## Th6Ni5Bi8 [I-4]
r2SCAN meta-GGA results
magnetic moment: 0.0 μB per atom

## BiCd2BF4 [I-4]
HSE06 hybrid DFT results
magnetic moment: 0.0 μB per atom

## Hg2Ta3Se6 [P3m1]
r2SCAN+rVV10 results
remark: the magnetic order is undecided
magnetic moment: 0.2 μB per atom

## BaCu2Ga2 [I4/mmm]
r2SCAN meta-GGA results
magnetic moment: 0.0 μB per atom

## BaZnGe3 [I4mm]
r2SCAN meta-GGA results
magnetic moment: 0.0 μB per atom

## LuYCo4 [Immm]
r2SCAN meta-GGA results
magnetic moment: 0.0 μB per atom

## ordered Ba0.5Ca0.5Ag5 [P6/mmm]
DFT (PBEsol) results
magnetic moment: 0.0 μB per atom

## Ag2InBS4 [I-4]
r2SCAN meta-GGA results
magnetic moment: 0.0 μB per atom